Calculated properties

Crystal; Symmetry; Case; Method; Remark; Result
Ti5CN4; I4/mmm; -; HSE12s; -; density of states N(E) averaged over approximately EF ± 0.2 eV 0.313 states/eV per atom
Ba2Rh; P-3m1; -; r2SCAN; -; density of states N(E) averaged over approximately EF ± 0.4 eV 0.603 states/eV per atom
Zn8S5Se3; R3m; point defect V_Se^× (site 2 of 3), periodic cell with 48 atoms; r2SCAN; -; "mean outward NN displacement Δr around the defect -0.363 Å; largest host-atom relaxation distance 0.668 Å"
In2AlNAs2; P3m1; (11-20) surface, 7.9 Å film; HSE06; -; VBM depth below vacuum 5.46 eV
ScPd2Sn; P63/mmc; (10-10) surface, 11.6 Å film; r2SCAN; -; surface energy σ 1.58 J m-2
pyrite-type PbO2; Pa-3; Ga substituting for Pb, 1 in 8; r2SCAN+rVV10; -; substitution energy E_sub -0.21 eV
MgCdSSe; Pmc21; (010) surface, 7.2 Å film; r2SCAN+D4; -; surface energy σ 0.46 J m-2
Ca4Al2N; I41/amd; (110) surface, 6.8 Å film; LDA; -; density of states N(E) averaged over approximately EF ± 0.2 eV 0.619 states/eV per atom
CoPd2; Immm; (001) facet, 16.2 Å slab; BLYP; doubtful: it includes the strain energy of another functional's geometry; surface energy σ 1.10 J m-2
RhPoBr; C2/m; sheet, 2 layers; HSE06+D3; -; VBM depth below vacuum 5.48 eV
MgBePbGeP4; I-4; -; PBEsol; -; "polycrystalline transverse sound velocity 2.910 km s⁻¹; Debye temperature (elastic) 348.6 K"
LaSe2 (lanthanum diselenide); P2_1/c; (001) facet, 12.6 Å slab; LDA; -; E_vac − E_CBM 3.90 eV